First-principles data

PbYBiZrO6 [P4bm] was studied in HSE06 with spin-orbit coupling, where its band gap with spin-orbit coupling in HSE06 equals 2.33 eV, its spin splitting at the valence edge in HSE06 equals 0.000 meV, its linear coefficient of the valence edge's spin splitting in HSE06 equals 0.00 eV Å, its share of Rashba's pattern in the valence edge's spins in HSE06 equals 0.00 %, its spin splitting at the conduction edge in HSE06 equals 97 meV and its linear coefficient of the conduction edge's spin splitting in HSE06 equals 0.64 eV Å.
Within HSE06 with spin-orbit coupling, Hf2Ru3Sb2 [R3m] is found to have a band gap with spin-orbit coupling in HSE06 of 1.03 eV, a split-off energy of the valence edge in HSE06 of 0.070 eV, a spin splitting at the valence edge in HSE06 of 9 meV, a linear coefficient of the valence edge's spin splitting in HSE06 of 0.27 eV Å, a share of Rashba's pattern in the valence edge's spins in HSE06 of 100 % and a share of the valence edge's spins on one axis in HSE06 of 50 %.
Within HSE06 with spin-orbit coupling, K2PdPoSe [Imm2] is found to have a band gap with spin-orbit coupling in HSE06 of 0.38 eV, a spin splitting at the valence edge in HSE06 of 374 meV, a linear coefficient of the valence edge's spin splitting in HSE06 of 1.68 eV Å, a share of Rashba's pattern in the valence edge's spins in HSE06 of 57 %, a share of the valence edge's spins on one axis in HSE06 of 99 % and an overall share of the valence edge's spins on one axis in HSE06 of 99 %.